Calculated properties

| Formula | Space group | Theory | Result |
|---|---|---|---|
| MoPd | Pmma, No. 51 | r²SCAN | ε2^inter(0.5 eV) 56; ε2^inter(0.75 eV) 50; ε2^inter(1 eV) 53; ε2^inter(1.25 eV) 48; ε2^inter(1.5 eV) 42; ε2^inter(2 eV) 32 |
| Sm-211 (BaSm2CuO5) | - | r²SCAN | formation energy from the elements -2.92 eV per atom |